Computed values

| Formula | Space group | Theory | ρ_calc [g/cc] | Energy relative to the most stable decomposition products [meV/atom] | Cohesive energy (E_coh) [eV per atom] | Electronic density of states at the Fermi level N(E_F) [per eV per atom] |
|---|---|---|---|---|---|---|
| La4Ru | I41/amd, #141 | r2SCAN+rVV10 | 6.47 | -31 | 4.94 | 1.06 |